Computed values

| crystal | space group | case | theory | remark | substitution energy E_sub [eV] |
|---|---|---|---|---|---|
| SnAg2Pd3 | P2/m | point defect Pt_Pd (next to 6 Ag, 4 Pd and 2 Sn), 1-in-12 replacement | r²SCAN+SOC | doubtful: it includes the strain energy of another functional's geometry | 0.22 |
| BiNa2SbO4 | C2 | point defect Cl_O (3-fold site), 1-in-16 replacement | WC | doubtful: it includes the strain energy of another functional's geometry | 1.67 |
| HfRhPtAl | I-4m2 | Si substituting for Al, 1 in 8 | PET-OMat-S (machine-learned potential) | - | 0.79 |
| AgScFr2Cl6 | I4/mmm | point defect O_Cl, 1-in-18 replacement | PBEsol | - | 1.60 |
| ZnSnSb2 (zinc tin antimonide) | I-42d | point defect Cd_Sn, 1-in-8 replacement | SevenNet-l3i5 (machine-learned potential) | - | -0.03 |
| Ga3Al4BN8 | Cm | Sn substituting for Ga (site 2 of 2), 1 in 12 | SevenNet-l3i5 (machine-learned potential) | - | 2.37 |
| alpha-tellurium dioxide | P4_12_12 | point defect Pd_Te, 1-in-8 replacement | PBEsol | - | 3.13 |
| HfNi2Si2 | I4/mmm | Mg substituting for Hf, 1 in 5 | SG4 | - | 2.29 |
| Zr3SiO8 | I-42m | N substituting for O (4-fold site), 1 in 32 | SevenNet-0 (machine-learned potential) | - | 4.89 |
| Sn3Zr2S5Se5 | P3m1 | point defect As_Se (site 5 of 5), 1-in-15 replacement | rVV10 | doubtful | 2.00 |
| Ca6As3O2 | Fmmm | point defect P_As (8-fold site), 1-in-9 replacement | LDA | doubtful: it includes the strain energy of another functional's geometry | 0.10 |
| Al3Cu2 | P-3m1 | point defect Pb_Cu, 1-in-12 replacement | HSE06 | - | 3.31 |